Calculated properties

Crystal & Space group & Functional & Computed onset above band gap [eV] & Onset of direct absorption at 10 per μm [eV] & Direct absorption at 589 nm [per μm] & Efficiency of an ideal solar cell 0.5 μm thick by direct absorption [%] \\
\hline
Ba$_2$ZrOSe$_3$ & Immm & r²SCAN+rVV10 shifted to the HSE06 gap & 0.43 & 2.98 & 0.56 & 15.4 \\